First-principles data

We ran rMS-RPBEl on MoNb2Ta2W7 [P3m1, No. 156] and found that its density of states N(E) averaged over approximately EF ± 0.4 eV is 0.475 states/eV per atom.

When neutral I on the Br site (5-fold site) in Br5IMoRb2 [I4mm, No. 107] (cell size N_atoms = 36) is calculated with r²SCAN, the density of states N(E) averaged over approximately EF ± 0.4 eV is 0.313 states/eV per atom, the near-EF spin polarization is 95.29 %, the total spin moment per cell is 8 μB and the max. atomic spin moment ms is 1.652 μB.

When Y2Pd6B [Fm-3m] is calculated with r2SCAN+rVV10, the density of states N(E) averaged over approximately EF ± 0.4 eV is 0.401 states/eV per atom.

We ran LDA (VWN) on substitutional Li on the Al site in Cr3Si-type triniobium aluminide (25% Li doping) and found that its density of states N(E) averaged over approximately EF ± 0.4 eV is 1.294 states/eV per atom.

We ran r2SCAN+rVV10 on a neutral native Zr interstitial in Co2Hf2In5Zr2 [P2/m, No. 10] (cell size N_atoms = 33) and found that its density of states N(E) averaged over approximately EF ± 0.4 eV is 0.510 states/eV per atom.

When AuCuInIrSc4 [P2/m, No. 10] is calculated with optB88-vdW, the density of states N(E) averaged over approximately EF ± 0.4 eV is 0.658 states/eV per atom.

When a neutral vacant Pt site in As2BaPt2 [I4/mmm, No. 139] (cell size N_atoms = 25) is calculated with PBEsol, the density of states N(E) averaged over approximately EF ± 0.4 eV is 0.459 states/eV per atom.

When SbYZr [I4/mmm, No. 139] is calculated with LDA, the density of states N(E) averaged over approximately EF ± 0.4 eV is 0.940 states/eV per atom.

We ran PBEsol on Cu3NiO4 [Fmmm, No. 69] and found that its density of states N(E) averaged over approximately EF ± 0.4 eV is 0.570 states/eV per atom, its near-EF spin polarization is 1.12 % and its max. atomic spin moment ms is 0.287 μB.

When substitutional Co on the Pd site in AuInPd2Sc4 [R-3m, No. 166] (1/8 substitution) is calculated with PBEsol, the density of states N(E) averaged over approximately EF ± 0.4 eV is 0.758 states/eV per atom and the max. atomic spin moment ms is 0.149 μB.

When substitutional Si on the Ge site in Al3Ge2Sc3Zn [P31m, No. 157] (1/6 substitution) is calculated with HSE06, the density of states N(E) averaged over approximately EF ± 0.4 eV is 0.352 states/eV per atom.

When neutral La on the Ni site (site 3 of 3) in GaLa2Ni4Si3 [P-4m2, No. 115] (cell size N_atoms = 30) is calculated with HSE12s, the density of states N(E) averaged over approximately EF ± 0.4 eV is 0.464 states/eV per atom.

When Cl6Cs2PbPd [Fm-3m, No. 225] is calculated with PBEsol, the density of states N(E) averaged over approximately EF ± 0.4 eV is 0.344 states/eV per atom.

We ran AM05 on V3Al [P4/mmm] and found that its density of states N(E) averaged over approximately EF ± 0.4 eV is 0.890 states/eV per atom.

When a neutral vacant Ni site (site 5 of 5) in Fe3Ni8Pt [P2/m, No. 10] (cell size N_atoms = 24) is calculated with PBEsol, the density of states N(E) averaged over approximately EF ± 0.4 eV is 0.876 states/eV per atom, the near-EF spin polarization is -53.69 %, the total spin moment per cell is 27.77 μB and the max. atomic spin moment ms is 2.965 μB.

When a neutral vacant K site (site 1 of 2) in K3O9Ta2Zr [P-3m1, No. 164] (cell size N_atoms = 45) is calculated with SOGGA11, the density of states N(E) averaged over approximately EF ± 0.4 eV is 0.487 states/eV per atom.